Calculated properties

Formula, Space group, Theory, Bulk modulus B [GPa]
trigonal Ca3In2S4, P-3m1, r2SCAN+rVV10, 50
tetragonal Fe4Pt3Ga, I4/mmm, r2SCAN, 202
cubic CdSnF6, Pn-3, r2SCAN+rVV10, 25
orthorhombic Ni5Al2O8, Immm, r2SCAN+U, 200
tetragonal ZnAl4As4Te, I-4, r2SCAN, 68
trigonal ordered InTe0.25Se0.75, P3m1, r2SCAN+rVV10, 26
monoclinic Cr3Se5, P2/m, r2SCAN, 59
rhombohedral Sc2Al2Si2C5, R-3m, r2SCAN, 180
monoclinic RbCa3FeTa3O13, P2_1, r2SCAN, 96
orthorhombic Hf3ZnO, Cmcm, r2SCAN, 161
orthorhombic LiMgRuIrSi2, P222_1, r2SCAN, 98
Be3SiPS2Cl3, Fmm2, r2SCAN+rVV10, 46
monoclinic Li2GdSiO3N, Cm, r2SCAN, 132
trigonal Be3ZnPo4, P3m1, r2SCAN+rVV10, 50
triclinic Ag3(SO4)4, P-1, r2SCAN, 19
tetragonal PrOI, P4/nmm, r2SCAN, 24
cubic Ca2GeO4, Fd-3m, r2SCAN, 139
Zr2Ta, P-3m1, r2SCAN, 116
tetragonal Ca3LaFe8As8, P4/mmm, r2SCAN, 68
triclinic ordered W0.5Mo0.5O3, P-1, r2SCAN+U+rVV10, 49
triclinic Sr5CuIr4O18, P1, r2SCAN, 60
orthorhombic Fe3GaB4, Pmmm, r2SCAN, 207
tetragonal Sc27GeN24, P4mm, r2SCAN, 172
tetragonal NaRh4Ga2Bi2, P4/mmm, r2SCAN, 70
orthorhombic V7Ru8Ga7, Cmmm, LDA, 218
tetragonal BaSrTiO4, P4/nmm, r2SCAN, 124
rhombohedral InAlGe2Se2, R3m, r2SCAN+rVV10, 37
trigonal La2O2Se, P-3m1, r2SCAN, 97
trigonal CsBa6TiRu4O18, P-3m1, r2SCAN+rVV10, 75
trigonal W10FeAl, P3m1, r2SCAN, 276
orthorhombic AlGe2As, Pmm2, r2SCAN+rVV10, 74
triclinic TiV9O25, P-1, r2SCAN+U, 32